DFT results

HSE12 run on Al3PAs2 (space group Cmc21), (110) surface, 11.9 Å film finished: theoretical smallest direct gap = 2.661 eV
HSE06 run on (001) perovskite zinc metagermanate surface (space group Pnma), film thickness 10.0 Å finished: theoretical smallest direct gap = 3.299 eV
PBEsol run on Sc2Te3 (scandium(III) telluride) (space group Immm), (010) surface plane, film thickness 14.4 Å finished: theoretical smallest direct gap = 0.209 eV
HISS run on ZrSn2S5Se (space group Cm), sheet, 2 layers finished: theoretical smallest direct gap = 2.092 eV, hole effective mass m_h* harmonically averaged over directions = 0.315 m₀
HSE06 run on KPbF2Br (space group Cmcm), (110) surface, 10.8 Å film finished: theoretical smallest direct gap = 4.976 eV
HSEsol+SOC run on SnGeO3 (space group P2_1/c), two-dimensional structure, 2-layer finished: theoretical smallest direct gap = 3.054 eV, hole effective mass m_h* harmonically averaged over directions = 1.024 m₀
optB88-vdW run on (110) MgCuP surface (space group F-43m), film thickness 6.1 Å finished: theoretical smallest direct gap = 0.204 eV
HSE06 run on (100) NaAgF2 surface (space group C2/m), film thickness 10.9 Å finished: theoretical smallest direct gap = 3.989 eV